According to HSE06 ΔSCF on r2SCAN geometries, a metal with a share of the trapped electrons at an O vacancy holding one H (charge -1; with two electrons trapped on metals) in In-Ga-Zn oxide (amorphous, 1:1:4 metal atomic ratio) (remark: not checked against measurements; a learned potential made the glass; without the cell's charged background, about 0.2 eV higher per unit of positive charge; most sites may ionize in a larger cell; some sites include a lasting rearrangement of the glass; most sites are probably less stable than at charge +1) has a core-level Zn 2p binding-energy shift (relative to its element's mean in the defect-free film, mean over the 3 sites where it's bonded to 2 O) of 0.10 eV and a core-level Zn 2p binding-energy shift (relative to its element's mean in the defect-free film, mean over the 6 sites where it's bonded to 3 O) of -0.09 eV.
At the r2SCAN ΔSCF level, a Zn atom (with a share of the trapped electrons; neighbours O at 1.95 and 1.96 Å; nearest metal In at 2.72 Å; 1.53 Å from the defect) at an O vacancy holding one H (charge -1; as H on metal; the missing O was bonded to 1 In and 3 Zn; nearest metals Zn at 1.5 Å, Zn at 2.0 Å, Zn at 2.1 Å, In at 2.1 Å and In at 3.5 Å) in indium zinc oxide (amorphous, 1 In per 3 Zn) (remark: not checked against measurements; a learned potential made the glass; it may ionize in a larger cell; metals trap two of the electrons, and in HSE06 such forms are almost never as stable as charge +1; without the cell's charged background, about 0.2 eV higher per unit of positive charge) shows a core-level Zn 2p binding-energy shift (relative to its element's mean in the defect-free film) of 0.26 eV.
According to LAK ΔSCF on r2SCAN geometries, a Zn atom (with a share of the trapped electrons; neighbours O at 1.94, 1.98 and 2.00 Å; nearest metal Zn at 2.50 Å; 1.76 Å from the defect) at an O vacancy holding one H (charge -1; as H on metal; the missing O was bonded to 4 Zn; nearest metals Zn at 1.6 Å, Zn at 1.8 Å, Zn at 1.9 Å, Zn at 2.1 Å and Zn at 2.9 Å) in gallium zinc oxide (amorphous, 1 Ga per 2 Zn) (remark: not checked against measurements; a learned potential made the glass; it may ionize in a larger cell; metals trap two of the electrons, and in HSE06 such forms are almost never as stable as charge +1; without the cell's charged background, about 0.2 eV higher per unit of positive charge) has a core-level Zn 2p binding-energy shift (relative to its element's mean in the defect-free film) of -0.69 eV.
At the r2SCAN ΔSCF level, a Zn atom (neighbours O at 1.85, 1.96 and 2.03 Å; H at 1.71 Å; nearest metal Zn at 2.50 Å; 1.71 Å from the defect) at an O vacancy holding two H (charge 0; as two H on metals; the missing O was bonded to 1 In and 3 Zn; nearest metals Zn at 1.9 Å, In at 2.0 Å, Zn at 2.1 Å, Zn at 2.9 Å and Zn at 3.1 Å) in amorphous InGaZnO4 of low density (4.75 g/cm³) (remark: not checked against measurements; a learned potential made the glass) shows a core-level Zn 2p binding-energy shift (relative to its element's mean in the defect-free film) of -0.50 eV.
According to LAK ΔSCF on r2SCAN geometries, a Zn atom (with a share of the trapped electrons; neighbours O at 2.01 and 2.02 Å; nearest metal In at 2.87 Å; 1.52 Å from the defect) at an O vacancy (charge 0; the missing O was bonded to 2 In, 1 Ga and 1 Zn; nearest metals Zn at 1.5 Å, In at 1.9 Å, Ga at 2.5 Å, In at 2.6 Å and Zn at 3.1 Å) in In-Ga-Zn oxide (amorphous, 2:1:2 metal atomic ratio) (remark: not checked against measurements; a learned potential made the glass) has a core-level Zn 2p binding-energy shift (relative to its element's mean in the defect-free film) of 0.31 eV.
At the r2SCAN ΔSCF level, As on Zn's site in wurtzite ZnO (P63mc) (charge +1, atom: Zn with 4 O at 1.94 to 2.12 Å, 3.2 Å from the defect) (remark: such values missed their lab check, which had only other elements) shows a core-level Zn 2p binding-energy shift (relative to the perfect crystal) of 0.84 eV, an initial-state part of the Zn 2p shift (relative to the perfect crystal) of 0.86 eV and a final-state (screening) part of the Zn 2p shift (relative to the perfect crystal) of -0.02 eV.
According to LAK ΔSCF on r2SCAN geometries, a Zn atom (neighbours O at 1.95, 2.02, 2.13 and 2.32 Å; H at 1.62 Å; nearest metal Ga at 2.76 Å; 1.62 Å from the defect) at an O vacancy holding one H (charge -1; as H on metal; the missing O was bonded to 2 Ga and 1 Zn; nearest metals Ga at 1.8 Å, Zn at 2.0 Å, Ga at 2.4 Å, Zn at 2.5 Å and Zn at 3.1 Å) in In-Ga-Zn oxide (amorphous, 1:3:6 metal atomic ratio) (remark: not checked against measurements; a learned potential made the glass; it may ionize in a larger cell; metals trap two of the electrons, and in HSE06 such forms are almost never as stable as charge +1; without the cell's charged background, about 0.2 eV higher per unit of positive charge) has a core-level Zn 2p binding-energy shift (relative to its element's mean in the defect-free film) of -0.03 eV.
According to r2SCAN ΔSCF on HSE06 geometries, a Zn atom (bonded to 4 O at 1.88 to 2.17 Å; at the interface) in a stack of amorphous HfO2 on amorphous InGaZnO4 (remark: atoms' shifts narrowly missed their lab check; one small model of the interface) has a core-level Zn 2p binding-energy shift (relative to the mean line inside the amorphous InGaZnO4) of -0.09 eV.
At the r2SCAN ΔSCF level, a Zn atom (neighbours O at 2.03, 2.08, 2.18 and 2.20 Å; H at 1.68 Å; nearest metal Zn at 2.94 Å; 1.68 Å from the defect) at interstitial H (charge -1; as H on metal; nearest metals Zn at 1.7 Å, In at 2.1 Å, Zn at 2.3 Å, Ga at 2.6 Å and In at 3.2 Å) in In-Ga-Zn oxide (amorphous, 1:1:2 metal atomic ratio) (remark: not checked against measurements; a learned potential made the glass; usually not the lowest form at this charge; without the cell's charged background, about 0.2 eV higher per unit of positive charge) shows a core-level Zn 2p binding-energy shift (relative to its element's mean in the defect-free film) of -0.24 eV.
At the LAK ΔSCF on r2SCAN geometries level, a Zn atom (neighbours O at 1.93, 1.95, 2.02 and 2.05 Å; nearest metal In at 3.04 Å; 2.35 Å from the defect) at interstitial H (charge +1; as a hydroxyl; nearest metals Zn at 2.4 Å, Zn at 2.5 Å, Ga at 2.6 Å, In at 2.7 Å and In at 2.8 Å) in amorphous In-Ga-Zn oxide (In:Ga:Zn = 4:2:3) (remark: not checked against measurements; a learned potential made the glass; without the cell's charged background, about 0.2 eV higher per unit of positive charge) shows a core-level Zn 2p binding-energy shift (relative to its element's mean in the defect-free film) of 0.30 eV.